Relaxed structures from a DFT study of COOH adsorbed on Al/Cu-terminated θ-CuAl2(101)

They can include metastable forms and reference structures, such as a clean host or a free molecule. Learned potentials proposed many of the starting structures, and made any amorphous part.

A slab (Al48CCu24HO2), relaxed in rev-vdW-DF2 with the first 30 atoms held:
76
Lattice="12.0884 0 0 -3.0221 11.6434 0 0 0 22.5" pbc="T T F"
Al 3.979 2.763 6
Al 10.023 2.763 6
Al 0.957 6.644 6
Al 7.001 6.644 6
Al -2.065 10.525 6
Al 3.979 10.525 6
Cu 0 1.254 6.348
Cu 6.044 1.254 6.348
Cu 3.022 5.135 6.348
Cu 9.066 5.135 6.348
Cu 0 9.016 6.348
Cu 6.044 9.016 6.348
Al 0.957 3.626 6.696
Al 7.001 3.626 6.696
Al 3.979 7.507 6.696
Al 10.023 7.507 6.696
Al 0.957 11.388 6.696
Al 7.001 11.388 6.696
Al 2.065 1.235 7.896
Al 8.11 1.235 7.896
Al -0.957 5.116 7.896
Al 5.088 5.116 7.896
Al 2.065 8.997 7.896
Al 8.11 8.997 7.896
Cu 3.022 3.607 8.244
Cu 9.066 3.607 8.244
Cu 0 7.488 8.244
Cu 6.044 7.488 8.244
Cu 3.022 11.369 8.244
Cu 9.066 11.369 8.244
Al 5.083 2.078 8.587
Al 11.14 2.1 8.592
Al 8.091 5.949 8.604
Al 2.023 5.956 8.591
Al 5.07 9.842 8.593
Al -0.964 9.858 8.591
Al 3.985 7.438 9.748
Al 9.992 7.487 9.676
Al 7.005 11.345 9.744
Al 0.975 3.569 9.825
Al 7.016 3.56 9.762
Al 0.987 11.312 9.754
Cu 3.032 2.014 10.127
Cu 9.064 2.057 10.143
Cu 6.041 5.927 10.148
Cu 3.011 9.794 10.141
Cu 9.043 9.822 10.119
Cu -0.044 5.94 10.205
Al 1.003 0.458 10.475
Al 7.005 0.499 10.507
Al 4.023 4.346 10.497
Al 0.95 8.251 10.519
Al 6.97 8.294 10.489
Al 10.07 4.391 10.566
Al 11.127 1.959 11.598
Al 2.08 5.88 11.565
Al 5.045 1.991 11.658
Al 8.11 5.926 11.656
Al -1.049 9.732 11.712
Al 5.027 9.778 11.674
Cu 3.079 0.358 12.022
Cu 9.079 0.449 12.026
Cu 6.087 4.317 12.033
Cu 3.058 8.178 12.029
Cu 8.98 8.26 11.994
Cu 0.13 4.247 12.122
Al 1.72 2.385 12.337
Al 7.712 2.523 12.346
Al 4.718 6.413 12.341
Al -1.225 6.839 12.251
Al 7.7 10.34 12.336
Al 1.684 10.24 12.358
C -0.22 5.099 13.842
O -0.744 6.272 13.929
H 0.45 3.7 14.89
O 0.043 4.579 15.038

A slab (Al48CCu24HO2), relaxed in rev-vdW-DF2 with the first 30 atoms held:
76
Lattice="12.0884 0 0 -3.0221 11.6434 0 0 0 22.5" pbc="T T F"
Al 3.979 2.763 6
Al 10.023 2.763 6
Al 0.957 6.644 6
Al 7.001 6.644 6
Al -2.065 10.525 6
Al 3.979 10.525 6
Cu 0 1.254 6.348
Cu 6.044 1.254 6.348
Cu 3.022 5.135 6.348
Cu 9.066 5.135 6.348
Cu 0 9.016 6.348
Cu 6.044 9.016 6.348
Al 0.957 3.626 6.696
Al 7.001 3.626 6.696
Al 3.979 7.507 6.696
Al 10.023 7.507 6.696
Al 0.957 11.388 6.696
Al 7.001 11.388 6.696
Al 2.065 1.235 7.896
Al 8.11 1.235 7.896
Al -0.957 5.116 7.896
Al 5.088 5.116 7.896
Al 2.065 8.997 7.896
Al 8.11 8.997 7.896
Cu 3.022 3.607 8.244
Cu 9.066 3.607 8.244
Cu 0 7.488 8.244
Cu 6.044 7.488 8.244
Cu 3.022 11.369 8.244
Cu 9.066 11.369 8.244
Al 5.065 2.079 8.585
Al 11.123 2.091 8.589
Al 2.044 5.962 8.587
Al 8.084 5.961 8.581
Al -0.99 9.846 8.592
Al 5.056 9.826 8.616
Al 7.001 3.571 9.742
Al 10.047 7.441 9.701
Al 0.961 11.33 9.746
Al 6.986 11.358 9.696
Al 0.973 3.571 9.752
Al 3.975 7.443 9.757
Cu 3.004 2.044 10.135
Cu 9.046 2.052 10.129
Cu -0.011 5.925 10.147
Cu 6.017 5.924 10.139
Cu 2.981 9.802 10.156
Cu 9.058 9.816 10.222
Al 0.982 0.462 10.519
Al 7 0.509 10.498
Al 3.966 4.381 10.505
Al 10.052 4.354 10.489
Al 6.968 8.291 10.525
Al 0.857 8.296 10.584
Al 5.046 2.006 11.645
Al 8.039 5.78 11.642
Al 2.017 5.893 11.637
Al 11.065 1.975 11.676
Al 5.066 9.812 11.701
Cu 9.046 8.026 11.902
Al -1.071 9.788 11.894
Cu 3.072 0.458 12.027
Cu 9.04 0.47 12.015
Cu 0.029 4.279 12.024
Cu 6.027 4.305 12.028
Cu 3.043 8.203 12.032
Al 1.67 2.511 12.336
Al 7.718 2.569 12.337
Al -1.353 6.343 12.34
Al 4.682 6.413 12.337
Al 1.689 10.323 12.326
Al 7.886 10.642 12.289
C -1.984 10.028 13.741
O 8.882 10.423 13.836
H -0.466 9.653 14.795
O -1.408 9.891 14.931

A slab (Al48CCu24HO2), relaxed in rev-vdW-DF2 with the first 30 atoms held:
76
Lattice="12.0884 0 0 -3.0221 11.6434 0 0 0 22.5" pbc="T T F"
Al 3.979 2.763 6
Al 10.023 2.763 6
Al 0.957 6.644 6
Al 7.001 6.644 6
Al -2.065 10.525 6
Al 3.979 10.525 6
Cu 0 1.254 6.348
Cu 6.044 1.254 6.348
Cu 3.022 5.135 6.348
Cu 9.066 5.135 6.348
Cu 0 9.016 6.348
Cu 6.044 9.016 6.348
Al 0.957 3.626 6.696
Al 7.001 3.626 6.696
Al 3.979 7.507 6.696
Al 10.023 7.507 6.696
Al 0.957 11.388 6.696
Al 7.001 11.388 6.696
Al 2.065 1.235 7.896
Al 8.11 1.235 7.896
Al -0.957 5.116 7.896
Al 5.088 5.116 7.896
Al 2.065 8.997 7.896
Al 8.11 8.997 7.896
Cu 3.022 3.607 8.244
Cu 9.066 3.607 8.244
Cu 0 7.488 8.244
Cu 6.044 7.488 8.244
Cu 3.022 11.369 8.244
Cu 9.066 11.369 8.244
Al 5.064 2.077 8.59
Al 11.15 2.105 8.611
Al 2.046 5.971 8.565
Al 8.077 5.964 8.574
Al -0.992 9.83 8.571
Al 5.073 9.851 8.588
Al 7.009 3.565 9.749
Al 3.995 7.45 9.746
Al 10.009 7.454 9.727
Al 0.978 11.295 9.711
Al 0.986 3.611 9.808
Al 7.013 11.333 9.759
Cu 9.052 2.051 10.141
Cu 6.032 5.919 10.145
Cu 3.018 9.799 10.136
Cu 9.035 9.79 10.145
Cu 3.018 2.033 10.162
Cu -0.03 5.933 10.154
Al 0.984 0.404 10.487
Al 7.011 0.492 10.498
Al 3.996 4.359 10.508
Al 10.046 4.393 10.521
Al 0.965 8.265 10.486
Al 6.977 8.263 10.501
Al 2.069 5.938 11.521
Al 11.089 2.007 11.584
Al 8.059 5.882 11.642
Al 5.046 1.971 11.656
Al -1.015 9.691 11.663
Al 5.031 9.774 11.664
Cu 3.082 0.317 11.948
Cu 9.088 0.436 12.025
Cu 6.065 4.295 12.025
Cu 3.065 8.19 12.025
Cu 9.02 8.205 12.035
Cu 0.025 4.411 12.114
Al 1.661 2.341 12.218
Al 7.7 2.507 12.337
Al 4.695 6.393 12.334
Al -1.389 6.501 12.292
Al 1.684 10.232 12.35
Al 7.678 10.278 12.35
C 0.931 4.074 13.804
O 1.746 3.077 13.907
H 0.167 5.477 14.777
O 0.789 4.739 14.944

A slab (Al48CCu24HO2), relaxed in rev-vdW-DF2 with the first 30 atoms held:
76
Lattice="12.0884 0 0 -3.0221 11.6434 0 0 0 22.5" pbc="T T F"
Al 3.979 2.763 6
Al 10.023 2.763 6
Al 0.957 6.644 6
Al 7.001 6.644 6
Al -2.065 10.525 6
Al 3.979 10.525 6
Cu 0 1.254 6.348
Cu 6.044 1.254 6.348
Cu 3.022 5.135 6.348
Cu 9.066 5.135 6.348
Cu 0 9.016 6.348
Cu 6.044 9.016 6.348
Al 0.957 3.626 6.696
Al 7.001 3.626 6.696
Al 3.979 7.507 6.696
Al 10.023 7.507 6.696
Al 0.957 11.388 6.696
Al 7.001 11.388 6.696
Al 2.065 1.235 7.896
Al 8.11 1.235 7.896
Al -0.957 5.116 7.896
Al 5.088 5.116 7.896
Al 2.065 8.997 7.896
Al 8.11 8.997 7.896
Cu 3.022 3.607 8.244
Cu 9.066 3.607 8.244
Cu 0 7.488 8.244
Cu 6.044 7.488 8.244
Cu 3.022 11.369 8.244
Cu 9.066 11.369 8.244
Al 5.061 2.08 8.589
Al 11.099 2.07 8.579
Al 2.031 5.96 8.593
Al 8.093 5.958 8.633
Al 5.063 9.838 8.582
Al -0.961 9.854 8.589
Al 0.979 3.554 9.691
Al 3.98 7.446 9.744
Al 10.04 7.49 9.716
Al 6.995 11.329 9.737
Al 6.989 3.562 9.761
Al 0.974 11.336 9.755
Cu 3.006 2.044 10.146
Cu 9.028 2.035 10.143
Cu 2.999 9.805 10.132
Cu 9.045 9.814 10.129
Cu 0.002 5.92 10.21
Cu 5.991 5.916 10.156
Al 0.989 0.471 10.483
Al 6.98 0.496 10.502
Al 9.971 4.374 10.494
Al 0.974 8.216 10.528
Al 6.995 8.273 10.483
Al 3.854 4.419 10.586
Al 11.052 1.858 11.639
Al 5.024 2.008 11.637
Al 5.045 9.767 11.634
Al 8.012 5.916 11.716
Al -1.015 9.731 11.658
Cu -0.059 4.107 11.877
Al 1.915 5.945 11.948
Cu 3.045 0.397 12.025
Cu 9.034 0.415 12.033
Cu 6.034 4.312 12.034
Cu 3.077 8.223 12.014
Cu 9.031 8.224 12.004
Al -1.399 6.478 12.228
Al 1.656 2.452 12.343
Al 7.671 2.514 12.342
Al 4.66 6.411 12.346
Al 1.66 10.265 12.331
Al 7.711 10.325 12.331
O 1.098 6.074 13.717
C -0.163 6.171 13.849
O -0.64 6.145 15.088
H 0.109 6.022 15.718

A slab (Al48CCu24HO2), relaxed in rev-vdW-DF2 with the first 30 atoms held:
76
Lattice="12.0884 0 0 -3.0221 11.6434 0 0 0 22.5" pbc="T T F"
Al 3.979 2.763 6
Al 10.023 2.763 6
Al 0.957 6.644 6
Al 7.001 6.644 6
Al -2.065 10.525 6
Al 3.979 10.525 6
Cu 0 1.254 6.348
Cu 6.044 1.254 6.348
Cu 3.022 5.135 6.348
Cu 9.066 5.135 6.348
Cu 0 9.016 6.348
Cu 6.044 9.016 6.348
Al 0.957 3.626 6.696
Al 7.001 3.626 6.696
Al 3.979 7.507 6.696
Al 10.023 7.507 6.696
Al 0.957 11.388 6.696
Al 7.001 11.388 6.696
Al 2.065 1.235 7.896
Al 8.11 1.235 7.896
Al -0.957 5.116 7.896
Al 5.088 5.116 7.896
Al 2.065 8.997 7.896
Al 8.11 8.997 7.896
Cu 3.022 3.607 8.244
Cu 9.066 3.607 8.244
Cu 0 7.488 8.244
Cu 6.044 7.488 8.244
Cu 3.022 11.369 8.244
Cu 9.066 11.369 8.244
Al 5.075 2.091 8.58
Al 11.118 2.085 8.584
Al 2.072 5.976 8.593
Al 8.079 5.963 8.587
Al -0.983 9.845 8.584
Al 5.054 9.833 8.593
Al 0.969 3.561 9.747
Al 10.019 7.443 9.749
Al 0.976 11.332 9.72
Al 7.004 11.332 9.728
Al 7.006 3.573 9.754
Al 3.99 7.473 9.843
Cu 3.012 2.028 10.144
Cu 9.051 2.052 10.126
Cu -0.035 5.91 10.123
Cu 9.033 9.794 10.132
Cu 6.02 5.938 10.152
Cu 3.052 9.793 10.226
Al 7.034 0.45 10.548
Al 0.968 0.488 10.495
Al 4.017 4.327 10.461
Al 10.01 4.384 10.495
Al 0.967 8.225 10.496
Al 6.888 8.316 10.597
Al 5.058 1.968 11.636
Al 11.113 2.021 11.626
Al 1.995 5.776 11.58
Al 8.046 5.89 11.635
Al -1.032 9.752 11.65
Al 5.07 9.887 11.894
Cu 3.022 0.434 12.034
Cu 9.166 0.499 12.011
Cu -0.008 4.303 12.024
Cu 6.073 4.279 12.033
Cu 9.066 8.187 12.016
Cu 2.873 8.068 12.169
Al 1.596 10.281 12.25
Al 1.673 2.54 12.334
Al 7.716 2.512 12.34
Al 4.593 6.238 12.331
Al -1.382 6.391 12.334
Al 7.799 10.37 12.315
O 4.577 9.638 13.702
C 3.575 8.852 13.803
H 2.469 7.988 15.062
O 3.236 8.592 15.072
